Computed values

## Zr3Al2N (P4132), neutral N vacancy, N-rich
DFT (r2SCAN) results
defect formation enthalpy ΔH$_f$: 4.22 eV

## orthorhombic Sr$_2$Al$_2$O$_5$ (Ima2)
DFT (r2SCAN) results
remark: without LO-TO splitting
top zone-centre optical mode: 880 cm-1